Q: What does r²SCAN with HSE06 band edges give for Cr on Mg's site in Mg2Mo3O8 (P63mc) (site 2b at 1/3 2/3 0.44) (remark: further charges may be stable)?
A: The ε(+/0) − Ev is 2.34 eV and the donor ionization energy (+/0) is 0.64 eV.

Q: What does HSE give for the Ba-In pair (Ba_Hf–In_Hf) in m-hafnium oxide?
A: The spin magnetic moment in the -3 charge state is 0 μ_B.

Q: What does r²SCAN with HSE06 band edges give for K incorporated on the Ba sublattice in norsethite barium magnesium carbonate (R-3c) (remark: further charges may be stable)?
A: The N_unpaired (q = 0) is 1 and the N_unpaired (q = -1) is 0.00.

Task: estimate the r²SCAN result for the (010) surface of Ca3InN3 (Cmcm) (ending in In over Ca2N3, from the bulk band edges).
Answer: IP 3.55 eV

Task: estimate the HSE result for S on As's site next to Se on As's site in zinc-blende GaAs (F-43m).
Answer: binding energy (positive means attraction) for S_As⁺ + Se_As⁺ → (S_As-Se_As)²⁺ -0.28 eV

Q: What does r²SCAN give for the (101) surface of SrCr2As2 (I4/mmm) (ending in As over Cr)?
A: The work function φ is 4.50 eV.

Task: estimate the r²SCAN result for a random solid solution of Ti3Al0.5Si0.5C2 (P6_3/mmc).
Answer: alloy mixing energy E_mix -0.8 meV per atom, enthalpic interaction parameter -0.018 eV per shared site, ρ_calc 4.39 g cm⁻³ and V/V_Vegard − 1 -0.2 %

Q: What does r²SCAN+rVV10 give for the (010) surface of Ba2GeAs2 (P21/c) (ending in Ba over Ba and 2 As)?
A: The outward relaxation of surface Ba atoms relative to the slab center is -0.12 Å.

Q: What does r²SCAN give for the (21-34) surface of In3AlO6 (R-3) (outermost layer In2O3, subsurface In2Al2O6, from the bulk band edges)?
A: The EA is 4.01 eV.

Q: What does HSE give for N on O's site in HfSiO4 (I41/amd) (remark: N_O(+5) may not be converged; the host may rearrange around N_O(+5))?
A: The metastable ε(5+/4+) − Ev is 0.95 eV and the metastable Ec − ε(5+/4+) is 6.29 eV.

Task: estimate the r²SCAN result for the (100) surface of ZnBeS2 (Pna2_1) (outermost layer ZnBeS2, subsurface ZnBeS2, from the bulk band edges).
Answer: IP 6.48 eV

Q: What does r²SCAN give for the (001) surface of Cu2RuO5 (C2/m) (outermost layer O, subsurface Ru)?
A: The directionally averaged tensile surface stress is -0.8 N/m.

Task: estimate the r²SCAN result for the (100) surface of cubic Laves phase CaPd2 (outermost layer a half layer of Pd, subsurface Ca).
Answer: work function φ 3.52 eV

Q: What does r²SCAN with HSE06 band edges give for a vacant Bi site in Bi14Mo5O36 (C2) (direct coordinates 0.24 0.0 0.81, Wyckoff symbol 4c) (remark: further charges may be stable)?
A: The ε(+/3−) − Ev is 1.56 eV and the Ec − ε(+/3−) is 2.08 eV.

Q: What does r²SCAN with HSE06 band edges give for Ce incorporated on the Zr sublattice in HZO (HfZrO4) (P2_1)?
A: The N_unpaired (q = 0) is 0.00 and the N_unpaired (q = -1) is 1.

Task: estimate the r²SCAN result for the (100) surface of GdP5 (P2_1/m) (outermost layer a half layer of Gd, subsurface 3 P, 2 P, 2 P, 3 P, 2 Gd and 3 P).
Answer: sphere-integrated magnetic moment of the topmost gadolinium atoms 6.98 μ_B